Computed values

- rhombohedral Co3MnHf2 (R-3m): LDA orbital part of the moment on the most strongly magnetic element -0.006 μ_B, ν (Hill average) 0.306, polycrystalline longitudinal elastic wave velocity vl 5.269 km s⁻¹, transverse acoustic velocity vT in polycrystalline form 2.784 km s⁻¹, Debye temperature (elastic) 396.5 K
- NiPd2Fe (P4/mmm), +2% biaxial strain in the (001) plane, other dimensions held: PBEsol orbital part of the moment on the most strongly magnetic element 0.073 μ_B, strain energy per atom 13.22 meV atom⁻¹, mean in-plane stress σ∥ (positive = tensile) 7.886 GPa
- tetragonal Ni2PtMn (P4/mmm): WC orbital part of the moment on the most strongly magnetic element 0.077 μ_B
- cubic Mn3Ge (Pm-3m), +3% strain along [001], no Poisson relaxation: PBEsol orbital part of the moment on the most strongly magnetic element 0.012 μ_B, strain energy per atom 7.398 meV atom⁻¹, σ (uniaxial, tension positive) 6.843 GPa
- orthorhombic SnAl2Mn3 (Cmmm): r2SCAN (remark: doubtful) orbital part of the moment on the most strongly magnetic element 0.013 μ_B
- rhombohedral PdFe (R-3m): LDA orbital part of the moment on the most strongly magnetic element 0.097 μ_B
- tetragonal Pd2Fe5Cr (I4/mmm): rVV10 (remark: doubtful) orbital part of the moment on the most strongly magnetic element -0.014 μ_B, ν (Hill average) 0.229, polycrystalline longitudinal elastic wave velocity vl 4.875 km s⁻¹, transverse acoustic velocity vT in polycrystalline form 2.892 km s⁻¹, Debye temperature (elastic) 408.9 K
- L21 AlCo2Mn, +0.75% (001) biaxial strain: LDA orbital part of the moment on the most strongly magnetic element 0.026 μ_B